Simulation summary

Compound  Symmetry  System  Method  Work function [eV]
monoclinic Ta₂WMo₆(100) surface  No. 12  12.2 Å film  HSE06  3.89
tetragonal MgTaIr₂(110) surface  No. 123  8.5 Å film  PBEsol  4.69
Sr₅Sn₂  -  film with its surfaces parallel to the (001) planes, about 8 Å thick, with Al for the outermost Sn  LDA  2.06
tetragonal Zr₂ZnIn(110) surface  No. 123  8.6 Å film  LDA  3.51
tetragonal SrGaN(100) surface  No. 129  7.5 Å film  mBEEF  2.41
cubic TiCu₂Ga(110) surface  No. 225  6.3 Å film  r2SCAN+D3(BJ)-ATM  4.63
tetragonal Mg₄ZrZn₅(110) surface  No. 123  4.5 Å film  r2SCAN  3.61
monoclinic Pt₂NiCu₃(100) surface  No. 12  15.6 Å film  r2SCAN-L  4.85